Within HSE, IrN2 (#14) is found to have a computed smallest direct gap of 1.77 eV and a computed electronic band gap Eg with SOC included of 1.13 eV.